Simulation summary

compound & case & theory & remark & transition-state energy relative to the separately adsorbed reactants [eV] \\
\hline
reaction Rh(hfac)(CO)2* + O* → Rh(hfac)(CO)* + CO2* on Rh(211) precovered with 5.6 O per nm² & 1.78 nm² cell, hfac: hexafluoroacetylacetonate & r2SCAN+rVV10//rev-vdW-DF2 & the same calculation in rev-vdW-DF2 missed its lab check on clean surfaces' barriers; the layer rearranges into a higher form than its reference, and a lower one may exist; the barrier may be too high, as the path starts above the reactants' lowest state; the barrier may be too low, as DFT didn't follow the whole path; the slab's lower magnetic state isn't used & 1.54 \\